crystal  symmetry  functional  result
Mg4 O5 V1  I4/m  r²SCAN+U  E_f -2.85 eV atom⁻¹
Al1 Rh2 Sr2  C2/c  r²SCAN  E_f -0.54 eV atom⁻¹
TaMn3  P3m1  r²SCAN  E_f -0.04 eV atom⁻¹
Mg1 Rh1 Sb1 (331)  F-43m  PBEsol  surface energy σ 1.09 J/m^2
Ga4 Nb1 O8  C2/m  r²SCAN  magnetic moment 0.00 Bohr magnetons per atom
P4 V1  C2/c  r²SCAN  magnetic moment 0.00 Bohr magnetons per atom
Ge1 Sc2 Se1  R-3m  r²SCAN  ρ 4.80 g/cm3; energy relative to competing phases 1 meV atom⁻¹; E_coh 5.04 eV atom⁻¹; electronic density of states at the Fermi level N(EF) 0.15 per eV per atom
Cu2 Rb1 S3  Cmcm  r²SCANh  gravimetric O2 uptake in the first step 1.6 %
Co6 Dy3 Sn5  Immm  r²SCAN  bulk modulus 102 GPa
N2 Sr2 Zn1  I4/mmm  the RPA on formation and cohesion (on r²SCAN's orbitals)  RPA formation energy -0.67 eV atom⁻¹; atomisation energy per atom within the random phase approximation (RPA) 3.41 eV atom⁻¹
MgV4O10  P-1  DFT (HSE06)  energy gap Eg of the HSE06 starting point for one-shot GW 2.60 eV
Ag1 Ca1 F5 (-113)  P-1  r²SCAN  surface energy σ 0.33 J/m^2